| Crystal | Case | Functional | Remark | Ground-state q_Bader(Ir) [e] | Bader charge on Ir in the core-hole state, including the charge of the hole [e] |
|---|---|---|---|---|---|
| bare Ir(111) | surface Ir atom (bonded to H and 9 Ir, and to Si of the adsorbate; 0.2 Å above the adsorbate-free surface's top heavy atom) beside reacted SiHMe3 (split into C3H9Si (on Ir) and H (on Ir)), coverage 0.98 per nm² | r2SCAN on r2SCAN+rVV10 geometries | other products may be lower | -0.47 | -0.58 |